According to SevenNet-l3i5 (machine-learned potential), a neutral antimony-site vacancy (site 2 of 4) in InAl4AsSb4 (R3m) (pure-element reservoirs, 70-atom supercell) has a ΔE_f of 1.60 eV.

At the DFT-r2SCAN level, P substituting for O (site 1 of 2) in Mn2FeMoO6 (R3) (1 in 24) (remark: doubtful: the cell isn't fully relaxed) shows an average DOS within approximately ±0.4 eV of the Fermi level of 0.310 states/eV per atom, a near-E_F spin polarization of -51.76 %, a total magnetization of the cell of 42.79 μ_B and a maximum atom-resolved spin moment of 4.105 μ_B.

At the SevenNet-l3i5 (machine-learned potential) level, Li2BrI (I-42d) shows an elastic stiffness constant C44 of 8.39 GPa, a ν (Hill average) of 0.334, a polycrystalline longitudinal sound velocity of 2.709 km s⁻¹, a polycrystalline transverse sound velocity of 1.351 km s⁻¹ and a θ_D^el of 145.7 K.

According to DFT-HSE06, a neutral potassium-site vacancy in K2FeC4O4 (Fddd) (pure-element reservoirs, 44-atom supercell) (remark: doubtful: it includes the strain energy of another functional's geometry) has a ΔE_f of 2.76 eV.

At the PET-OMat-S (machine-learned potential) level, Ba4Sr3CaBi4 (I-42m) shows a Voigt–Reuss–Hill shear modulus of 12.30 GPa, a polycrystalline Young's modulus (Hill) of 30.97 GPa, a maximum zone-centre phonon frequency ω_max of the modelled cell of 149.5 cm⁻¹, a ν (Hill average) of 0.258, a polycrystalline longitudinal sound velocity of 2.631 km s⁻¹ and a polycrystalline transverse sound velocity of 1.501 km s⁻¹.

At the DFT-HSE06 level, NaLiZnSe2(110) surface (C2/m) (d_slab = 7.6 Å) shows an IP of 5.89 eV.

At the DFT-PBEsol level, hexagonal YH3O3(10-10) surface (d_slab = 10.8 Å) shows an electron affinity (EA) of 1.81 eV.

According to DFT-PBEsol, BaSr2V2O8 (R3m) has a hole effective mass (harmonic mean over directions) of 2.228 m0.

At the SevenNet-l3i5 (machine-learned potential) level, CoRhPtAl4 (C2/m) shows a formation energy per atom of -0.81 eV/atom.

According to DFT-PBEsol, Ca4ZrPd5 (P4/mmm) (remark: doubtful) has an average DOS within approximately ±0.2 eV of the Fermi level of 0.399 states/eV per atom.

At the DFT-PBEsol level, La6Sn3O2(101) surface (I4/mmm) (d_slab = 14.3 Å) shows a computed energy gap of 0.00 eV.

At the DFT-PBEsol level, arsenic-site silicon in In6P4AsSb (P3m1) (1-in-4 replacement) (remark: doubtful: the moment doesn't fit the electron count, so bands are partly filled on this k-mesh) shows a total magnetization of the cell of 0.554 μ_B and a maximum atom-resolved spin moment of 0.058 μ_B.

According to DFT-r2SCAN, Ga substituting for Sn in Zn2Sn2PSb3 (C2) (1 in 8) has an a-axis length of 13.67 angstrom, a lattice parameter b of 6.113 angstrom, a unit cell dimension c of 6.097 angstrom, a ⟨d⟩ from the doped site to its 4 NNs of 2.604 angstrom and a volume change per atom of -1.589 %.

According to rev-vdW-DF2, As substituting for Rh in Nb3Rh (Pm-3n) (1 in 8) (remark: doubtful: it includes the strain energy of another functional's geometry) has a substitution energy of -0.26 eV.

At the SevenNet-l3i5 (machine-learned potential) level, VRh5 (Cmmm) (remark: without LO-TO splitting) shows a highest phonon wavenumber at q = 0 (without LO–TO splitting) of 203 cm⁻¹.

At the PET-OMat-S (machine-learned potential) level, NaRhSe2 (R-3m) shows an elastic stiffness constant C44 of 19.28 GPa, a ν (Hill average) of 0.292, a polycrystalline longitudinal sound velocity of 3.940 km s⁻¹, a polycrystalline transverse sound velocity of 2.135 km s⁻¹ and a θ_D^el of 257.4 K.

At the DFT-PBEsol level, tellurium-site phosphorus (next to 4 Te) in BiSbTe3 (C2/m) (8.33% P-doped) shows an a-axis length of 18.75 angstrom, a lattice parameter b of 4.266 angstrom, a unit cell dimension c of 7.812 angstrom, a ⟨d⟩ from the doped site to its 4 NNs of 2.838 angstrom and a volume change per atom of -3.558 %.

According to MACE-MPA-0 (machine-learned potential), W2CoNi (C2/m) has a formation energy per atom of 0.25 eV/atom.

According to MACE-MPA-0 (machine-learned potential), Ba4Mg3 (I4/mmm) has a bulk modulus of 15 GPa.

At the MACE-MPA-0 (machine-learned potential) level, Pd5Se(100) surface (C2/m) (d_slab = 11.5 Å) shows a γ_surf of 1.08 J/m².

At the DFT-r2SCAN level, TiVO4 (Pmc21) shows a maximum atom-resolved spin moment of 0.800 μ_B.

At the PBEsol+DMFT level, MnGaGe (P4/nmm) shows a largest screened d-shell local moment in the paramagnetic phase of 2.472 μ_B and a maximum instantaneous local moment of a d shell of 2.943 μ_B.

At the DFT-PBEsol level, a neutral nitrogen-site vacancy in PbC2N2S2 (C2/c) (supercell of 28 atoms) shows a total magnetization of the cell of 1 μ_B and a maximum atom-resolved spin moment of 0.173 μ_B.

According to LDA+SOC, V3W(110) surface (Fm-3m) (d_slab = 4.3 Å) has a work function of 4.92 eV.